{"formula": "MoNi2", "sg": "P6/mmm", "case": "(10-11) surface, 10.2 Å film", "xc": "GAM", "N(E) within ~0.2 eV of E_F [states/eV per atom]": 1.040}
{"formula": "Hf4AlC2Se", "sg": "P-6m2", "xc": "r2SCAN+SOC", "remark": "doubtful: it includes the strain energy of another functional's geometry", "E_f [eV atom⁻¹]": -1.05}
{"formula": "YGeS", "sg": "I4/mmm, #139", "case": "bismuth-on-germanium substitution (BiGe), 1/10 substitution", "xc": "LDA", "remark": "doubtful: it includes the strain energy of another functional's geometry", "substitution energy E_sub [eV]": -0.01}
{"formula": "Ca2Ir2Al3", "sg": "C2/m", "case": "neutral Ca-on-Al antisite (next to 2 Al and 4 Ir), 28-atom cell", "xc": "optB88-vdW", "N(E) within ~0.4 eV of E_F [states/eV per atom]": 0.484}
{"formula": "Ti₄CrPd₃", "sg": "P4/mmm, #123", "case": "neutral chromium monovacancy (VCr), periodic cell with 32 atoms", "xc": "r2SCAN", "average outward relaxation of the first-neighbor shell around the defect [angstrom]": -0.044, "displacement d_max of the most displaced host atom [angstrom]": 0.189}
{"formula": "Mg₅La₆Ag", "sg": "Cmmm, #65", "xc": "r2SCAN+SOC", "N(E) within ~0.4 eV of E_F [states/eV per atom]": 0.985}
{"formula": "ferropseudobrookite (FeTi₂O₅)", "case": "(001) facet, 20.0-Å-thick slab", "xc": "HISS", "largest atomic spin magnetic moment [μB]": 3.553}
{"formula": "coesite (SiO₂)", "case": "bismuth-on-silicon substitution (BiSi) (site 2 of 2), 1/8 substitution", "xc": "vdW-DF2", "net spin magnetic moment per cell [μB]": 1, "largest atomic spin magnetic moment [μB]": 0.216}